Calculations on Al2CTe in I-42d, No. 122 with DFT (r2SCAN) yield a Fröhlich α (holes) of 0.803 and a stabilisation energy of the hole polaron of 49 meV.